formula & space group & system & method & density of states within about 0.4 eV of the Fermi level [states/eV per atom] \\
\hline
AuAg$_{2}$Sn & I$\bar{4}$m2 & In replacing Ag (site 1 of 2), on 1 of 16 sublattice sites & DFT (PBEsol) & 0.348 \\
LiBC & P$\bar{6}$m2 & - & WC & 0.056 \\
Ba$_{2}$CoAgN & P4/mmm & neutral Ag vacancy, 30 atoms/cell & r²SCAN+rVV10 & 0.505 \\
Au$_{7}$Ag$_{6}$ & R$\bar{3}$m & - & DFT (r2SCAN) & 0.256 \\
AuCuSi & F-43m & neutral O interstitial, 24-atom cell & vdW-DF2 & 0.329 \\
BaV$_{2}$P$_{2}$ & I4/mmm & As replacing P, on 1 of 10 sublattice sites & DFT (LDA) & 0.716 \\
MgAg$_{6}$Al & P4/mmm & Cd replacing Al, on 1 of 4 sublattice sites & DFT (r2SCAN) & 0.274 \\
La2AuAl6Ge4 & R-3m & - & DFT (PBEsol) & 0.303 \\
Sc$_{3}$CoGa$_{3}$Ge$_{2}$ & P31m & - & hybrid DFT (HSE06) & 0.215 \\
Ca$_{2}$Pd$_{3}$Si & R$\bar{3}$m & neutral Ca vacancy, 24 atoms/cell & hybrid DFT (HSE06) & 0.239 \\
Ca$_{2}$Ni$_{4}$AlSi$_{3}$ & P$\bar{4}$m2 & neutral Si-on-Ni antisite (site 1 of 3), 30 atoms/cell & hybrid DFT (HSE06) & 0.399 \\
Cu3PS4 & P-43m & neutral P-on-Cu antisite, 32-atom cell & BEEF-vdW & 0.118 \\